formula; space group; method; volume [Å³/atom]
YCuO3; Pbcm; PBEsol; 12